Simulation summary

crystal & space group & case & functional & remark & result \\
\hline
TaB2 & P6/mmm & Cl migration by the interstitial mechanism & r²SCAN+rVV10 on rescaled r²SCAN geometries & not checked against measurements; the real crystal is probably full of vacancies, unlike this ideal one; the small cell strains the interstitial, raising its energy; the small cell strains the saddle, raising its energy & E$_m$ in the (001) plane (w/o ZPE) 0.92 eV; energy barrier to diffusion parallel to the (001) plane with zero-point vibrational energy from r2SCAN 0.89 eV \\
reaction NiCp2(g) + 10 H2O2(g) → Ni(s) + 10 CO2(g) + 15 H2(g) & - & - & r²SCAN+rVV10//rev-vdW-DF2 & this method missed its lab check, putting depositions too far uphill & electronic energy change of the reaction, ΔE -27.12 eV; free energy of reaction, ΔG$_r$, at 200 °C and a partial pressure of 1 bar for each gas -37.53 eV; free energy of reaction, ΔG$_r$, at 300 °C and a partial pressure of 1 bar for each gas -39.12 eV; free energy of reaction, ΔG$_r$, at 400 °C and a partial pressure of 1 bar for each gas -40.74 eV \\
reaction 5 TiCpCl3(g) + 31/2 Si2H6(g) → Ti5Si3(s) + 5 cyclo[CH(SiH3)CHCHCHCH](g) + 15/2 SiCl2(g) + 8 H2(g) + 31/2 SiH4(g) & - & - & RPBE//rev-vdW-DF2 & this method missed its lab check, putting depositions too far uphill & electronic energy change of the reaction, ΔE 14.38 eV; free energy of reaction, ΔG$_r$, at 200 °C and a partial pressure of 1 bar for each gas 4.56 eV; free energy of reaction, ΔG$_r$, at 300 °C and a partial pressure of 1 bar for each gas 2.74 eV; free energy of reaction, ΔG$_r$, at 400 °C and a partial pressure of 1 bar for each gas 0.96 eV \\
amorphous In-Zn oxide (In:Zn = 1:2) & - & Zn atom (neighbours O at 1.90, 2.02 and 2.05 Å; H at 1.60 Å; nearest metal Zn at 2.92 Å; 1.6 Å from the defect) at interstitial H (charge -1; as H on metal; nearest metals Zn at 1.6 Å, In at 2.2 Å, Zn at 2.4 Å, In at 3.1 Å and Zn at 3.1 Å) & HSE06 ΔSCF on r²SCAN geometries & not checked against measurements; a learned potential made the glass; usually not the lowest form at this charge; without the cell's charged background, about 0.2 eV higher per unit of positive charge & Zn 2p core-level binding energy shift relative to the Zn average in the defect-free film -0.15 eV \\
Rh & Fm-3m & H-O pair (interstitial H and interstitial O), 108-site supercell, 4.12 Å apart, sharing no host neighbours, H beside 6 Rh, O beside 4 Rh & RPBE on rescaled r²SCAN geometries & not checked against measurements & E$_b$ (positive if bound) 0.009 eV \\
Al & Fm-3m, No. 225 & substitutional Co atom ($\mathrm{Co_{Al}}$) & RPBE on r²SCAN geometries & not checked against measurements & solution energy of Co relative to bulk Co -0.64 eV \\
gaseous AlH(NH3) & - & name: amminehydridoaluminium & binary-encounter-Bethe (BEB) theory on G0W0 levels//ωB97X-D3(BJ) & this method missed its lab check & total electron-impact ionization cross section at the peak 8.52 Å² \\
amorphous InGaO_x (In/Ga = 1/5) & - & O atom (bonded to 3 Ga; 3.23 Å from the defect) at an O vacancy (charge +2; the missing O was bonded to 1 In and 2 Ga; nearest metals Ga at 2.2 Å, In at 2.3 Å, Ga at 2.7 Å, Ga at 2.9 Å and Ga at 3.3 Å) & r2SCAN meta-GGA & not checked against measurements; a learned potential made the glass; without the cell's charged background, about 0.2 eV higher per unit of positive charge; with the core hole its sign may differ & O 1s binding energy shift without final-state effects, relative to the O average in the defect-free film 0.44 eV; O 1s binding energy shift in the initial-state approximation, relative to the same atom without the defect 0.47 eV \\
SiCl$_2$OCH(CH$_3$)$_2$(ads) → SiClOCH(CH$_3$)$_2$(ads) + Cl(ads) on C54-TiSi$_2$(131) (Si/Ti termination, a < b < c) & - & - & r²SCAN+rVV10//rev-vdW-DF2 & the same calculation in rev-vdW-DF2 missed its lab check & intrinsic activation energy of the surface step, from the adsorbed reactant 0.03 eV \\
aqueous [Ge(OH)$_5$]⁻ + C$_2$H$_4$O$_3$ ⇌ [Ge(C$_2$H$_2$O$_3$)(OH)$_3$]⁻ + 2 H$_2$O & - & ligand, in any protonation state: glycolate & r²SCAN-D4/SMD//B3LYP-D4 with no outer waters & not checked against measurements, and ωB97M-V/SMD's mean absolute error on binding constants is 9.3 log units & base-10 logarithm of the equilibrium constant at 25 °C 11.1 \\
monoclinic HfO$_2$ & - & F atom occupying an O lattice site neighboring a La atom occupying a Hf lattice site ($\mathrm{F_{O}}$–$\mathrm{La_{Hf}}$), charge +1, spin 1/2, on the O site with 3 Hf at a mean 2.08 Å, about C1 symmetry, nucleus: O with 1 O at 2.09 Å and 4 Hf at 2.21 to 2.46 Å, 2.09 Å from the atom with the most spin & HSE06 hybrid DFT & - & p contribution to the site's PAW-sphere spin magnetisation 0.388 electrons \\
second intermediate in the aqueous cleavage of the Ge-O bond of Ge(OH)3-OSiH3 (a cluster model of SiGe's oxide) by HF & - & 2 further explicit waters, etchant at 1 mol/L, associative path; at this point: adduct & B3LYP-D4/C-PCM & - & Ge–O distance to the leaving group 2.003 angstrom; germanium–fluorine distance in the new bond 1.842 angstrom; angle between the newly formed bond and the leaving-group bond 178 degrees \\